Crystal & Space group & System & Method & Remark & Result \\
\hline
a-Si:H (10% H, H$_{12}$Si$_{108}$ cell) & - & one H2 molecule & rev-vdW-DF2 on r2SCAN+rVV10 geometries & not checked against measurements; a learned potential made the glass; for the intact gas, which may also react with the glass; in some cells the gas only turns or shifts at the saddle, or the barrier is only a lower bound for its path & energy barrier for permeation from the gas phase to the highest saddle point on the most favourable path through the glass, median across 5 simulation cells 1.29 eV; median diffusion barrier over 5 cells (highest point on the lowest-barrier path through the glass, relative to the lowest-energy site) 1.14 eV \\
CCHCCHCHCC* dissociation into CHCCHCHCC* and C* on Ru(10$\bar{1}$1) & - & - & RPBE//rev-vdW-DF2 & not checked against measurements & reaction energy with each species adsorbed separately -0.55 eV \\
Al/Sc-terminated Al$_3$Sc(111) with adsorbed Al(C$_2$H$_5$)Cl & - & - & rev-vdW-DF2 & this method missed its lab check & formation energy taking Al(s), CH$_4$(g), HCl(g) and H$_2$(g) as the reference states -1.00 eV \\
gas-phase dissociative ionization e⁻ + NbCl4(SMe) → NbCl4⁺ + SMe + 2 e⁻ & - & - & r2SCAN-D4//ωB97X-D3(BJ) & not checked against measurements & 0 K thermochemical threshold energy 9.79 eV \\
clean NiSi(010) (Pnma setting, b the shortest axis) & - & Cl atom (in Cl2Ga; bonded to Ga, and to Ni of the surface) of reacted GaCl3 (split into Cl2Ga (on Ni and Si) and Cl (on Si)), adsorbed at a surface density of 0.89 × 10¹⁴ per cm² & RPBE ΔSCF on r2SCAN+rVV10 geometries & its lab check passed, but had no case like this; the thin slab distorts; the surface is metastable, as it has a lower form; other products may be lower & Cl 2p3/2 XPS peak position on a Fermi-referenced binding-energy scale calibrated with one measured line 198.06 eV \\
trigonal Nb$_2$N & No. 162 & Ni diffusion via vacancies, occupying the Nb lattice site, associated with a missing Nb atom & r²SCAN & - & Bader charge of Ni in the lowest-energy configuration 0.06 e; Ni magnetic moment in the lowest-energy configuration 0.0 μB; defect-induced volume change upon relaxation, lowest-energy state -7.8 Å^3; minimum Ni-N distance in the ground state 1.95 Å \\
polar orthorhombic (Pca21) Hf0.5Zr0.5O2 with Si on 6.25% of the cation sites & - & (111) film at -2% biaxial strain, one quasi-random Hf15Zr15Si2O64 cell, uniform polarization reversal with the polar and spacer layers swapping roles & HSE06 on r2SCAN+rVV10 geometries & - & calculated band gap (at the transition state) 5.89 eV \\
hydroxylated monoclinic ZrO$_2$ ($\bar{1}$11) surface with 4.5 bridging OH/nm², after uptake of 1.5 HF/nm² & - & surface area of 1.33 nm² per cell & r2SCAN+rVV10 & a rebuilt layer, which a real surface needn't reach; from a provisional projection & initial-state average ICOHP of the back bonds to O left unbroken, for surface Zr that gains 1 added F neighbours -3.87 eV; post-modification mean ICOHP of surviving back bonds to O at surface Zr bonded to 1 added F -3.88 eV \\
β-Si3N4 & P63/m & interstitial O next to interstitial O, charge -1, spin 1/2, about C1 symmetry, nucleus: Si with 4 N at 1.72 to 1.74 Å, 2.61 Å from the atom with the most spin & DD-PBE0 on HSE06 geometries & - & Voronoi spin population of the atom 0.022 electrons \\
InP (F-43m) with Se on 6.25% of the P sites (1.2×10²¹ cm⁻³) & - & periodic array of neutral dopants, at the undoped r2SCAN+rVV10 lattice & r²SCAN & not checked against measurements; rough, as the carriers share unlike valleys & mean linear strain ε$_{lin}$ if the fixed-cell constraint were released 0.587 %; doping-induced linear strain coefficient β (ε = βN) 4.79 Å^3; calculated shift in band-gap energy when only the dopants' lattice strain is included -0.103 eV \\
a-InZnO (In:Zn = 1:5) & - & O atom (bonded to 3 Zn; to 4 Zn without the defect; 1.61 Å from the defect) at interstitial H (charge -1; as a hydroxyl; nearest metals Zn at 2.3 Å, Zn at 2.3 Å, Zn at 2.6 Å, Zn at 2.7 Å and Zn at 2.9 Å) & r²SCAN & not checked against measurements; a learned potential made the glass; it may ionize in a larger cell; metals trap two of the electrons, and in HSE06 such forms are almost never as stable as charge +1; without the cell's charged background, about 0.2 eV higher per unit of positive charge; with the core hole its sign may differ & O 1s binding energy shift without final-state effects, relative to the O average in the defect-free film -0.70 eV; initial-state oxygen 1s core-electron binding energy minus that of the same atom without the defect -0.47 eV \\
GaN & - & Ga-site Ni, charge 0, spin 3/2, about C3v symmetry, nucleus: N with 4 Ga at 1.95 to 1.96 Å, 4.9 Å from the atom with the most spin, mean of 6 alike & r2SCAN on HSE06 geometries & - & ¹⁴N nuclear quadrupole coupling constant -0.07 MHz; Voronoi spin population of the atom 0.014 electrons \\